Calculated properties

CHf2 [R-3m, No. 166] by LDA (remark: doubtful: it includes the strain energy of another functional's geometry) -> energy of formation -0.7 eV per atom
PtRu [P4/mmm, No. 123] by r2SCAN -> lattice constant a 2.714 Å, lattice constant c 3.908 Å
Mg5Zr4 [I4/mmm, No. 139], (101)-oriented surface, 7.6 Å thick by rMS-RPBEl (remark: doubtful: it includes the strain energy of another functional's geometry) -> surface energy 1.4 J/m²
GaNaSi [P63/mmc, No. 194], (11-20)-oriented surface, 8.2 Å thick by PBEsol -> electron affinity 3.7 eV
Al8Mo3 [C2/m, No. 12], vanadium at the Mo position (11-fold site), on 1 of 9 sublattice sites by SevenNet-0 (machine-learned potential) (remark: doubtful: it relaxed to a cell whose proportions differ from the given one's by over 8%) -> substitution energy 0.6 eV
perovskite yttrium scandate, La at the Sc position, dopant: La, 25% by r2SCAN+SOC -> computed widest gap near the Fermi level 4.480 eV, computed gap between filled and empty levels 4.480 eV [expt.: YScO3 (phase not stated): band gap = 5.8 eV (film, co-sputtered on Ge)]
FLa2NSe [C2/m, No. 12], (010)-oriented surface, 8.1 Å thick by vdW-DF3-opt1 (remark: doubtful: it includes the strain energy of another functional's geometry) -> surface energy 1.0 J/m²
Cu2In2Sb [C2/m, No. 12] by MACE-MPA-0 (machine-learned potential) -> volume 21 Å³ per atom
Bi2Ni3Te2, (001)-oriented slab, ~12 Å thick, indexed on the ordered crystal's axes, outermost Bi replaced by Sb by HISS -> computed band gap 0.0 eV
AsP5 [Cm, No. 8] by r2SCAN-L -> hole mass (harmonic mean over directions) 0.492 m_e
BaIr2Ga9 [P6/mmm], Ru substituting for Ir, 1 in 4 by PBEsol -> substitution energy 0.1 eV
Y5ScN6 [C2/m], (010) surface, 5.1 Å film by PBEsol (remark: doubtful) -> work function 2.8 eV
CdCu2GeS2Te2 [Fmm2, No. 42], As at the S position, on 1 of 8 sublattice sites by N12 (remark: doubtful: it includes the strain energy of another functional's geometry) -> substitution energy 1.0 eV
La3PSe2 [C2/m], (010) surface, 19.1 Å film by PBEsol -> surface energy 1.3 J/m²
BiLa2SbTe2 [P-4m2, No. 115], W at the Bi position, on 1 of 4 sublattice sites by r2SCAN -> lattice constant a 4.433 Å, lattice constant c 9.751 Å, mean distance from the doped site to its 8 nearest neighbours 3.242 Å, change in volume per atom -1.205 %
KGaPH [P3m1] by HISS -> bulk modulus 42 GPa